Calculations on gaseous ReCl4 (name: rhenium tetrachloride) with ωB97M-V//ωB97X-D3(BJ) yield an electronic energy of the doublet relative to the quartet of 0.18 eV. Calculations on the V_O defect in hafnium zirconium oxide (HfZrO4) (space group No. 7) (2Hf+2Zr-coordinated O site (mean 2.19 Å), net spin polarization 1 μB in the +1 charge state and 0 μB in the 0 charge state, +1 state taken in its metastable configuration) with HSE06 (remark: the host also self-traps holes; such values missed their lab check) yield an emission width at 0 K (hole capture at charge 0) of 0.49 eV. With LAK on r²SCAN geometries, we obtain for an In atom (bonded to 5 O; 2.86 Å from the defect) at an O vacancy (charge 0; the missing O was bonded to 2 In and 2 Ga; nearest metals In at 1.9 Å, Ga at 2.2 Å, In at 2.3 Å, Ga at 2.4 Å and In at 2.9 Å) in amorphous phase of In-Ga-Zn-O with 3:2:1 cation stoichiometry (remark: such values missed their lab check, which had only other elements; a learned potential made the glass) a quadrupole coupling C_Q of ¹¹⁵In of 86 MHz. With rev-vdW-DF2, we obtain for the ligand-loss step on Al/Rh-terminated RhAl(110) (Rh(CH3CH(CH2)CH3)Cl2* → RhCl2* + CH3CH(CH2)CH3*) a Rh-C distance in the transition state (breaking bond) of 2.48 Å, a magnitude of the transition state's imaginary frequency (rigid slab) of 132 cm-1, a net Bader charge on the adsorbate in the transition state of -1.78 e and a zero-point correction to the forward barrier of -0.10 eV. Calculations on polar Pca2₁ ZrO2 containing Ga on 12.5% of cation sites together with compensating O-site vacancies on 3.12% of O sites (Zr28Ga4O62 SQS (one configuration), (001) film, in-plane strain 0% biaxial, single domain, long axis labelled 1, polarization axis labelled 3 with its sense taken from the fluorite parent) with r²SCAN+rVV10 (remark: not checked against measurements; the polar phase is strongly distorted) yield an elastic constant C44 of 65 GPa, an elastic constant C55 of 47 GPa and an elastic constant C66 of 61 GPa. Calculations on a surface Al atom (bonded to 3 N, and to C of the adsorbate; 0.2 Å above the adsorbate-free surface's top heavy atom) beside reacted SiMe4 (split into C3H9Si (on Al and N) and CH3 (on Al)) on bare, unpassivated (10-10) AlN (surface concentration Γ = 1.08 nm⁻²) with r²SCAN on r²SCAN+rVV10 geometries (remark: other products may be lower) yield a Bader charge of Al (ground state) of 2.37 e and a Bader charge of Al (with the core hole, counting its charge) of 2.55 e. With HSE06 on r²SCAN+rVV10 geometries, we obtain for a 5-layer stack of WS2 in AbA BcB CaC AcA BaB stacking (stacking written from the bottom layer up, anion sites capitalized) (remark: not checked against measurements) a mean electrostatic potential at layer 2's atoms minus layer 1's (from the bottom) of -41.9 mV, a mean electrostatic potential at layer 3's atoms minus layer 2's (from the bottom) of -49.7 mV, a mean electrostatic potential at layer 4's atoms minus layer 3's (from the bottom) of -0.2 mV and a mean electrostatic potential at layer 5's atoms minus layer 4's (from the bottom) of 42.1 mV. Calculations on SiClOH* → OH* + SiCl* on Si-terminated tetragonal MoSi2(112) with optB88-vdW//rev-vdW-DF2 (remark: not checked against measurements; the surface itself rearranges) yield a reaction energy (each species adsorbed separately) of -0.07 eV.